Simulation summary

OFR2 run on hexagonal HfAu5 in P-62m finished: volume per atom = 17.5 A^3/atom
PET-MAD-S 1.6 (machine-learned potential) run on calcite-type gallium orthoborate in R-3c, -0.8% uniaxial strain along [0001] finished: E_strain = 0.418 meV per atom, axial stress under uniaxial loading (tensile positive) = -1.982 GPa
r2SCAN+rVV10 run on In2Pd3Zn in P4/mmm finished: volume per atom = 16.0 A^3/atom
PBEsol run on monoclinic MnFe2S4 in C2/m (remark: doubtful: the cells may be in different spin or electronic states, so their differences needn't come from the stated change) finished: maximum local spin moment = 1.073 μ_B
r²SCAN run on rhombohedral Ba2AuP in R3m finished: E_f = -1.03 eV atom⁻¹
HSE06 run on tetragonal CaPtN in P42/mmc, +4.5% biaxial strain in the (110) plane, other dimensions held (remark: without LO-TO splitting) finished: highest optical phonon frequency at Γ = 774 cm⁻¹
r²SCAN run on WRuCo2 in P4/mmm (remark: without LO-TO splitting) finished: highest optical phonon frequency at Γ = 259 cm⁻¹
SevenNet-l3i5 (machine-learned potential) run on tetragonal LiAg2SO4F in P-42m finished: volume per atom = 13.5 A^3/atom